Calculated properties

We ran r²SCAN on Nb2Ru5SiB2 (space group P4/mbm) and found that its unscreened plasma energy of free electrons is 3.45 eV, its least unscreened plasma energy over polarisations is 1.80 eV, its sunlight absorbed by an opaque piece is 47 %, its daylight through a 10 nm film is 15 %, its width of hyperbolic range is 0.01 eV and its mean interband ε2 from 800 to 2500 nm is 15.

When MoFe4Pt (space group F-43m) is calculated with r²SCAN, the nearest neighbours (Fe–Fe) is 2.37 Å, the nearest neighbours (Mo–Fe) is 2.79 Å and the nearest neighbours (Fe–Pt) is 2.80 Å.

We ran HSE06 on NaCrHf2F11 (space group P-1) and found that its calculated least direct gap is 4.28 eV and its calculated band gap with spin-orbit coupling is 4.28 eV.

We ran r²SCAN on Y3NiSn3 (space group C2/m) and found that its states at the Fermi level is 0.50 per eV per atom.